{"formula": "LiZr₂Zn₃", "sg": "R-3m", "xc": "DFT (r2SCAN)", "average volume per atom [Å^3/atom]": 17}
{"formula": "half-Heusler ZrNiGe", "sg": "F-43m", "case": "temperature: 300, doping: 20", "xc": "r2SCAN with spin-orbit coupling", "inertial (conductivity) effective mass at 300 K with 10²⁰ electrons/cm³ [m_e]": 0.69, "n-type PF_max (300 K, τ = 10 fs) [μW/(cm K²)]": 17.7, "maximum n-type power factor along the best axis at 300 K (τ = 10 fs) [μW/(cm K²)]": 17.7, "p-type conductivity mass at 300 K and a doping level of 10²⁰ cm⁻³ [m_e]": 0.91, "p-type power factor maximised over carrier concentration at 300 K for a 10 fs scattering time [μW/(cm K²)]": 20.8, "maximum p-type power factor along the best axis at 300 K (τ = 10 fs) [μW/(cm K²)]": 20.8}
{"formula": "La2FePd6", "sg": "Fm-3m", "xc": "DFT (r2SCAN)", "maximum magnetic moment on an individual atom [μB]": 3.05, "saturation magnetization [T]": 0.00, "absolute value of the spin polarization at EF [%]": 0.00, "energy advantage of parallel spin alignment over the best alternative arrangement [meV per magnetic atom]": -17}
{"formula": "MgCu₄P₂", "sg": "P4₂/mnm", "case": "(101) surface plane", "xc": "RPBE", "ΔE_H (RPBE) [eV]": 0.11, "E_ads of CH₃ (RPBE) [eV]": 0.72, "difference in adsorption energy (H minus CH₃) calculated with the RPBE functional [eV]": -0.61}
{"formula": "IrCd₄", "sg": "Im-3m", "xc": "DFT (r2SCAN)", "average volume per atom [Å^3/atom]": 24}
{"formula": "Fe₃Co₅", "sg": "Cmmm", "case": "(110) surface plane", "xc": "DFT (r2SCAN)", "surface energy [J m⁻²]": 2.8}
{"formula": "InGeTe₂", "sg": "R-3m", "case": "(10-14) surface plane", "xc": "r2SCAN+rVV10", "WF [eV]": 4.5}
{"formula": "Tm₂ZrN₃", "sg": "P-3m1", "xc": "DFT (r2SCAN)", "average volume per atom [Å^3/atom]": 13}
{"formula": "Cd₅Fe₆O₁₄", "sg": "Cmc2₁", "xc": "DFT (r2SCAN)", "bulk modulus K [GPa]": 84}
{"formula": "BaCr5Te2Se6", "sg": "C2/m", "xc": "DFT (r2SCAN)", "remark": "the magnetic order is undecided", "net magnetization [μB/atom]": 0.0}
{"formula": "SrSiO3", "sg": "P-1", "xc": "DFT (r2SCAN)", "rigidity modulus [GPa]": 36, "tensile modulus [GPa]": 93}
{"formula": "Sr5Al2Sb6", "sg": "Pbam", "xc": "hybrid DFT (HSE06)", "calculated energy band gap [eV]": 0.6}
{"formula": "Ca3AlAs3", "sg": "Pnma", "xc": "G0W0 from r2SCAN (with r2SCAN's spin-orbit coupling added)", "calculated lowest direct energy gap at the G0W0 level including spin–orbit interaction [eV]": 1.70, "calculated minimum direct gap minus fundamental gap from G0W0 with spin-orbit coupling [eV]": 0.00}
{"formula": "CaFe2O4-type BaLa₂O₄", "xc": "DFT (r2SCAN)", "formation energy [eV/atom]": -3.4}
{"formula": "LiMg₂InTe₄", "sg": "Pmn2₁", "case": "Sb substitutional on Te", "xc": "the study of a defect (r2SCAN+rVV10, along one configuration coordinate)", "acceptor-related photoluminescence bandwidth (room temperature) [eV]": 0.33, "Huang–Rhys parameter S of the defect center": 14.3}
{"formula": "KSbS₂", "sg": "P2/c", "xc": "DFT (PBEsol)", "shallow-donor binding energy in the hydrogenic effective-mass approximation [meV]": 7.4, "orbit radius of a donor electron in the hydrogenic model [Å]": 31.8, "ε_static (point-charge screening)": 33.2}